First-principles data

RbLiZnS2 [I-4m2], temperature: 300, grain: 50; Boltzmann equation in PBEsol; average lattice thermal conductivity at 300 K from the Boltzmann transport equation (PBEsol): 2.54 W/m-K; lattice thermal conductivity along the least conductive direction at 300 K (BTE, PBEsol): 1.49 W/m-K; max/min anisotropy ratio of κ<sub>lat</sub> at 300 K from Boltzmann transport calculations using the PBEsol functional: 2.06; phonon ⟨Γ/ω⟩ at 300 K (PBEsol, BTE): 2.00 %; relative contribution of phonon coherences to the lattice thermal conductivity at 300 K (BTE, PBEsol): 2.72 %; κ<sub>l</sub>,avg (300 K, grain size 50 nm, BTE/PBEsol): 1.68 W/m-K